Calculated properties

Q: What does rev-vdW-DF2 give for the reaction SiCl3OH* → SiCl2OH* + Cl* on Si-terminated Mo3Si(110) precovered with 11.8 O per nm² (1.35 nm² cell) (remark: this method missed its lab check on clean surfaces' barriers; the surface itself rearranges; the layer rearranges into a lower form than its reference; the layer has a lower arrangement that the search missed)?
A: The reverse reaction barrier with respect to separately adsorbed products is 1.15 eV.

Q: What does r2SCAN on HSE06 geometries give for a complex of oxygen replacing nitrogen and silicon replacing boron in BN (boron nitride) (F-43m, No. 216) (charge +1, spin 1/2, about Cs symmetry, nucleus: B with 3 N at 1.51 to 1.56 Å, with the most spin) (remark: this charge is never the stable one; in a test radical the isotropic part was over 25% off the all-electron value)?
A: The isotropic hyperfine parameter a for ¹¹B is 120 MHz and the ¹¹B anisotropic hyperfine constant b (A∥ = a + 2b) is 29.1 MHz.

Q: What does RPBE//rev-vdW-DF2 give for the reaction Co(cyclo[C(CHCH3)CHCHCHCH])(EtCp)* → Co(EtCp)* + cyclo[C(CHCH3)CHCHCHCH]* on Al/Co-terminated CoAl(110) (remark: may include the slab's own magnetism; no saddle, as the path falls straight to the products; the top lies below the separated reactants or products)?
A: The E_max(proposed path) − E(adsorbed reactant) is -0.40 eV.

Q: What does r2SCAN+rVV10 give for the etch step (*Ge)3GeF + H2O(g) → (*Ge)2GeF(OH) + *GeH (H2O breaking the Ge-Ge back bond) on Ge(111) covered by 1 ML F (one per top Ge atom) (lateral cell area of 1.25 nm²) (remark: this method missed its lab check on barriers)?
A: The intrinsic barrier from the adsorbed state is 1.85 eV, the ΔETS (relative to the separated reactants) is 1.28 eV and the activation barrier in the reverse direction is 0.83 eV.